Simulation summary

According to DD-PBE0 on HSE06 geometries, C on Al's site next to Zn on Al's site in alpha-Al2O3 in R-3c (charge +2, spin 1, about C1 symmetry) has a N↑ − N↓ summed over all Al atoms of -0.03 electrons, a N↑ − N↓ summed over all C atoms of 0.00 electrons, a N↑ − N↓ summed over all O atoms of 2.02 electrons and a N↑ − N↓ summed over all Zn atoms of 0.01 electrons. At the HSE level, a Ge–Y defect pair (Ge(Al)–Y(Al)) in AlN (aluminum nitride) (defect charge 0, electron spin 1/2, point symmetry ~C1) (remark: this charge is never the stable one) shows a N↑ − N↓ summed over all Al atoms of 0.14 electrons, a N↑ − N↓ summed over all Ge atoms of 0.28 electrons, a N↑ − N↓ summed over all N atoms of 0.47 electrons and a N↑ − N↓ summed over all Y atoms of 0.12 electrons.